At the r²SCAN+D3(BJ) level, ordered SnS0.75SeTe0.25 [P3m1] (-3% uniaxial strain along [0001]) shows a N(E) within ~0.4 eV of EF of 0.106 states/eV per atom, an E_strain of 2.449 meV/atom and a longitudinal stress in uniaxial tension (+) or compression (−) of -0.976 GPa.

According to MS2, TaNSe [P21/c] has a N(E) within ~0.4 eV of EF of 0.128 states/eV per atom.